Simulation summary

We ran CCSD(T)//ωB97X-D3(BJ) on the bimolecular gas-phase exchange ZrH2F2 + SiH4 → ZrH3F + SiH3F (remark: not checked against measurements) and found that its enthalpy of reaction at 298 K is 118.9 kJ mol⁻¹. We ran HSE06 on N on O's site next to Sn on Hf's site in monoclinic HfO2 (space group P21/c) (charge +2, spin 1/2, on the O site with 3 Hf at a mean 2.08 Å, about C1 symmetry, nucleus: Sn with 6 O at 2.01 to 2.21 Å, part of the defect, 3.15 Å from the atom with the most spin) and found that its ∫(ρ↑ − ρ↓) dV over the atom's Voronoi cell is 0.000 electrons. When the surface reaction O2(ad) → 2 O(ad) on Ir(111) with coadsorbed cyclopentadienyl at 1.9 nm⁻² (lateral cell area: 1.61 nm²) is calculated with r2SCAN+rVV10//rev-vdW-DF2 (remark: the same calculation in rev-vdW-DF2 missed its lab check on clean surfaces' barriers; the layer has a lower arrangement that the search missed; the clean surface's cell may differ in width), the ΔETS relative to the clean surface (gas-phase reference for both) is -0.17 eV. When a shorted capacitor of polar (Pca21) Hf0.5Zr0.5O2 (111) between Ru(0001) electrodes (6 cation planes thick, ordered alloy, hcp Ru strained to fit the film, abrupt single-domain model, polarization counted from cubic fluorite, with Mg in place of all the outermost cations and 1 O removed for each outermost cation at its top interface) is calculated with PBEsol on r2SCAN+rVV10 geometries (remark: not checked against measurements; such voltages were far off in lab checks, mostly with the wrong sign), the built-in voltage Vbi (top minus bottom electron barrier, D = 0) is 0.75 V. When the formation of Mo(CO)3* and C6H6* from Mo(C6H6)(CO)3* on molybdenum (110) precovered with NH at an areal density of 9.1 × 10¹⁴ cm⁻² (lateral cell area: 1.75 nm²) is calculated with harmonic transition-state theory on rev-vdW-DF2 (remark: this method missed its lab check on clean surfaces' barriers; the layer rearranges into a lower form than its reference; counts from the reactant's rearranged layer; the top may be too high, as its layer is in a higher form than the reactant's; only an estimate, as no saddle converged; may be too fast, as any rise to the separated fragments isn't counted), the log10 of the forward rate constant in s⁻¹ at 200 °C is -8.2, the log10 of the forward rate constant in s⁻¹ at 300 °C is -4.2 and the log10 of the forward rate constant in s⁻¹ at 400 °C is -1.4. We ran r2SCAN with HSE06 band edges on a F interstitial in ordered inverse spinel zinc orthostannate (space group P4122) (remark: a lower state may be missing) and found that its zero-phonon transition energy for electron capture by the q = 0 defect is 1.87 eV, its Franck–Condon relaxation energy on electron trapping by the 0 charge state is 0.43 eV, its mean phonon energy of the q → q − 1 electron-capture transition with q = 0 is 57 meV, its S (Huang–Rhys, lower bound) for e⁻ capture at q = 0 is 7.7, its classical activation energy for non-radiative electron capture by a centre of charge 0 is 1.18 eV and its PL band width W(300 K) for electron capture by the 0 state is 0.41 eV. When a Zn atom (bonded to 4 O; 3.49 Å from the defect) at an O vacancy (charge 0; the missing O was bonded to 2 Ga and 1 Zn; nearest metals Ga at 1.5 Å, Ga at 1.5 Å, Zn at 2.3 Å, Ga at 2.9 Å and Ga at 3.3 Å) in amorphous gallium-zinc oxide (2:1 Ga:Zn) is calculated with r²SCAN (remark: not checked against measurements; a learned potential made the glass; with the core hole its sign may differ), the initial-state Zn 1s core-level shift (CLS) from the mean Zn binding energy in the defect-free film is -0.15 eV and the change in the atom's initial-state Zn 1s binding energy on introducing the defect is 0.11 eV. When F on O's site next to Hf on La's site in hexagonal La2O3 (space group P-3m1) (in its lowest form at each charge) is calculated with r²SCAN (remark: the supercell may bias an open shell's anisotropy; unreliable, as a carrier is only weakly bound; not checked against measurements), the strain derivative of the defect formation energy, dE_f/dε, for biaxial tension in the (001) plane, q = +1, EF at the VBM is 66 meV/%, the strain sensitivity of the defect formation energy under [100] uniaxial tensile stress, signed minimum over orientations (q = +1, Fermi level at VBM) is -39 meV/% and the strain coefficient of the formation energy (tension positive) for uniaxial loading along [100] with free lateral relaxation, most positive over orientations, charge +1, Fermi level at EV is 44 meV/%.